* monoclinic ZrO2 (P21/c), Ge on Zr's site next to Y on Zr's site, charge -1: DFT (r2SCAN) (remark: such values missed their lab check, which had only other elements) initial-state Zr 3d core-level shift ΔE_B with respect to the perfect crystal for the atom at 2.9 Å from the defect centre -0.42 eV, initial-state Zr 3d core-level shift ΔE_B with respect to the perfect crystal for the atom at 3.1 Å from the defect centre -0.20 eV, initial-state Zr 3d core-level shift ΔE_B with respect to the perfect crystal for the atom at 4.7 Å from the defect centre -0.34 eV
* ordered Hf0.5Zr0.5O2 (Pc), Mg_Hf-Si_Hf complex, polar orthorhombic phase, Hf and Zr in alternate (001) planes, charge -2: DFT (r2SCAN) (remark: such values missed their lab check, which had only other elements) initial-state Zr 3d core-level shift ΔE_B with respect to the perfect crystal for the atom at 3.1 Å from the defect centre -0.06 eV, initial-state Zr 3d core-level shift ΔE_B with respect to the perfect crystal for the atom at 3.4 Å from the defect centre -0.57 eV